[PBEsol on r2SCAN+rVV10 geometries] a free-standing (001) film of 6 cation layers cut from polar orthorhombic (Pca21) ZrO2, polar axis c, 1×2 cell, with 2 × (OH⁻ added on the positive face and H⁺ added on the negative face), doped with 1 Hf for Zr per 53 Å² cell, dopants in the outermost cation layer at the polarization's negative face (remark: not checked against measurements): solution energy (taking up monoclinic HfO2 and giving off monoclinic ZrO2) = 0.038 eV per Hf
[r2SCAN-D4//ωB97X-D3(BJ)] polar dissociation of an isolated Fe(CO)3(PF3) molecule to Fe(CO)3⁺ and PF3⁻ by electron impact (remark: not checked against measurements; a ground state's spin is unsure): 0 K thermochemical threshold energy = 9.54 eV
[HSE06 (relaxed in HSE06)] O interstitial in low-density amorphous InGaZnO4 (4.75 g/cm³), at a site where it rests at charge 0 as a peroxide ion, with O bonded to Ga at 1.90 Å, In at 2.28 Å, and O bonded to Zn at 2.15 Å, In at 2.25 Å, In at 2.26 Å (remark: a learned potential made the glass; not checked against measurements, and a related check on crystals missed; one site in one model; includes a lasting rearrangement of the glass; a lower form of another sort isn't counted): effective correlation energy U_eff = -1.01 eV
[optB88-vdW//rev-vdW-DF2] the reaction Rh(acac)(cod)* → Rh(acac)* + cod* on Rh(211), acac: acetylacetonate, cod: 1,5-cyclooctadiene (remark: this method puts whole depositions too far uphill): ΔE_rxn (species adsorbed separately) = -0.63 eV